Simulation summary

Within DFT-LDA, Ga3AlN2As2 (space group Cm) is found to have a ΔH<sub>f</sub> of -0.4 eV/atom.

Ti<sub>3</sub>Ru (space group #223) was studied in HSE06 hybrid DFT, where its theoretical E<sub>g</sub> equals 0.0 eV.

Y3Fe2Hg (space group P4/mmm) was studied in PET-OMat-S (machine-learned potential) (remark: not the ground state), where its elastic constant C<sub>44</sub> equals 20.95 GPa, its isotropic Poisson ratio (VRH) equals 0.290, its speed of sound (longitudinal, polycrystalline) equals 3.344 km/s, its polycrystalline transverse sound velocity equals 1.819 km/s and its Θ<sub>D</sub> (elastic) equals 217.6 K.

NaSc2BiO6 (space group R3) (external pressure of 16 GPa) was studied in SevenNet-0 (machine-learned potential), where its lowest zone-centre optic mode frequency (negative when imaginary) equals 152.1 cm^-1.